Computed values

## Tl2HgS4 (space group I-4)
r²SCAN+rVV10 results
theoretical density: 6.69 g/cm3
ΔE vs. competing phases: 74 meV per atom
E_coh per atom: 2.73 eV per atom

## monoclinic Cu3HfO4 (space group No. 12)
r²SCAN results
theoretical density: 6.90 g/cm3
ΔE vs. competing phases: 100 meV per atom
E_coh per atom: 5.39 eV per atom

## tetragonal TiSb2 (space group No. 140)
r²SCAN+rVV10 results
theoretical density: 7.53 g/cm3
ΔE vs. competing phases: -50 meV per atom
E_coh per atom: 3.95 eV per atom
electronic density of states at the Fermi level N(EF): 0.18 per eV per atom

## tetragonal perovskite BaTiO3
r²SCAN results
theoretical density: 5.97 g/cm3
ΔE vs. competing phases: -38 meV per atom
E_coh per atom: 6.44 eV per atom
experiment: density 6.02 g/cm³ (300 K)

## orthorhombic Ta2N (space group No. 58)
r²SCAN results
theoretical density: 15.70 g/cm3
ΔE vs. competing phases: 31 meV per atom
E_coh per atom: 7.90 eV per atom
electronic density of states at the Fermi level N(EF): 0.39 per eV per atom
experiment: Ta2N (P63/mmc): cohesive energy 7.98 eV per atom (atomization enthalpy at 298 K, thermochemical cycle); Ta2N (hexagonal): density 15.8 g/cm³

## tetragonal Ta2VRe2 (space group No. 123)
r²SCAN results
theoretical density: 16.73 g/cm3
ΔE vs. competing phases: 20 meV per atom
E_coh per atom: 7.48 eV per atom
electronic density of states at the Fermi level N(EF): 0.28 per eV per atom

## monoclinic La3CdRh4O14 (space group No. 5)
r²SCAN results
theoretical density: 6.95 g/cm3
ΔE vs. competing phases: 21 meV per atom
E_coh per atom: 5.30 eV per atom
electronic density of states at the Fermi level N(EF): 0.23 per eV per atom

## monoclinic Cd3SiAs3 (space group No. 13)
r²SCAN+rVV10 results
theoretical density: 5.61 g/cm3
ΔE vs. competing phases: 48 meV per atom
E_coh per atom: 2.68 eV per atom
electronic density of states at the Fermi level N(EF): 0.03 per eV per atom

## Sc11ZrO16 (space group I4/mmm)
r²SCAN results
theoretical density: 4.32 g/cm3
ΔE vs. competing phases: 243 meV per atom
E_coh per atom: 6.84 eV per atom
electronic density of states at the Fermi level N(EF): 0.14 per eV per atom

## tetragonal HgGa2SiSb4 (space group No. 121)
r²SCAN+rVV10 results
theoretical density: 6.10 g/cm3
ΔE vs. competing phases: 68 meV per atom
E_coh per atom: 2.89 eV per atom

## LiGaTiGeO6 (space group Cm)
r²SCAN results
theoretical density: 4.98 g/cm3
ΔE vs. competing phases: 37 meV per atom
E_coh per atom: 5.41 eV per atom

## Al2Mo3O12 (space group Pbcn)
r²SCAN results
theoretical density: 3.42 g/cm3
ΔE vs. competing phases: -28 meV per atom
E_coh per atom: 5.88 eV per atom

## NbV (space group Fd-3m)
r²SCAN+D4 results
theoretical density: 7.47 g/cm3
electronic density of states at the Fermi level N(EF): 0.976 per eV per atom

## rhombohedral Pt3In2Se2 (space group No. 166)
r²SCAN results
theoretical density: 11.56 g/cm3
ΔE vs. competing phases: 145 meV per atom
E_coh per atom: 4.26 eV per atom
electronic density of states at the Fermi level N(EF): 0.39 per eV per atom

## rhombohedral B9C2N9 (space group No. 160)
r²SCAN results
theoretical density: 3.50 g/cm3
ΔE vs. competing phases: 95 meV per atom
E_coh per atom: 6.85 eV per atom

## cubic YPd2Sn (space group No. 225)
r²SCAN results
theoretical density: 9.06 g/cm3
ΔE vs. competing phases: 29 meV per atom
E_coh per atom: 4.77 eV per atom
electronic density of states at the Fermi level N(EF): 0.46 per eV per atom